First-principles data

TiSi2 [Cmcm, no. 63], freestanding 4.28-nm-thick (010)-oriented thin film, 31-atomic-layer slab, Si-terminated on both sides, unrelaxed spacing of 1.99 Å to the subsurface Ti layer, T = 300 K, transport along [100], projected onto atomic spheres by DFT-r2SCAN => fraction of the ballistic conductance carried by layer 31 from the top (Si) 6.2 %
β-phase Si3N4 (0001) surface with areal densities of 6.0 NH2/nm² and 6.0 NH/nm², band of the antisymmetric Si-N stretch of NH bonded to two Si (one mode per cell) at the reacting site after the step N-H* + SiHCl3 → N-SiHCl2* + HCl, 1.5 nm² supercell by rev-vdW-DF2 (remark: not checked against measurements; the product may have lower forms) => infrared intensity per cell for polarization perpendicular to the surface 84 km/mol
acid-mediated (H3O⁺) hydrolytic rupture of the Ge–O bond in the oxidized-SiGe model compound Ge(OH)3-OSiH3 in water, 4 extra explicit H2O, [etchant] = 1 M, associative pathway by ωB97M-V/SMD//B3LYP-D4 (remark: this method missed its lab check; probably too high, as the hydronium must stay beside the bond) => gas-phase electronic energy component of the Gibbs free energy of activation at 25 °C -67.7 kJ mol⁻¹, implicit solvation contribution to the free energy barrier at 25 °C 42.5 kJ mol⁻¹, zero-point vibrational energy (ZPVE) contribution to the Gibbs energy of activation at 25 °C 15.1 kJ mol⁻¹, thermal enthalpy contribution to the Gibbs free energy of activation at 25 °C -5.5 kJ mol⁻¹, -TΔS term in the Gibbs free energy barrier at 25 °C 68.5 kJ mol⁻¹
gaseous RuOF, name: fluorooxoruthenium by CCSD(T)//ωB97X-D3(BJ) (remark: not checked against measurements; a ground state's spin is unsure; this method's vertical and adiabatic electronic energies are in an impossible order, so at least one is poor) => vertical EA 2.02 eV, EA_ad 1.89 eV
clean Mo(110), band of the Si-H stretch of SiH bonded to four Mo (one mode per cell) at the reacting site after the step SiH2Cl* → SiH2* + Cl* (earlier: SiH2Cl2 dissociates at its bond to Cl), 1.1 nm² supercell by r2SCAN+rVV10 (remark: the product may have lower forms) => avg. bond length (stretching bonds) 1.488 Å, Cartesian interatomic force constant along the bond 16.6 eV/Å²
a-ZrO2/a-SiO2 interface with a nearby oxygen vacancy, a-ZrO2 side, 4.0 Å from interface 2, site with 3 Zr nearest neighbors by DFT-HSE06 (remark: one site in one model) => net spin moment, q = +1 1 Bohr magnetons, shortest distance between Zr atoms on opposite sides of the vacancy, charge state +1 3.22 Å, max. Hirshfeld spin per atom (Zr, q = +1) 0.35 Bohr magnetons
tin on the indium site with added fluorine near the interface of a-HfO2 on a-In2O3, 0.3 Å from interface 1 on the amorphous In2O3 side by DFT-r2SCAN (remark: one site in one model; includes a wider rearrangement of the stack; not checked against measurements) => energy released on binding a free F atom, with the Fermi level at the valence-band maximum of amorphous In2O3 2.97 eV
clean α-Al2O3(0001) surface, etch step Cl2(g) → Cl (on 1 Al) + Cl (on 1 O), with the surface's O-Al formed (Cl2 breaking its Cl-Cl bond), surface unit cell of 1.37 nm² by RPBE//r2SCAN+rVV10 (remark: not checked against measurements) => adsorption energy before reaction (negative if bound) -0.23 eV, energy change from the separated reactants to the product -0.19 eV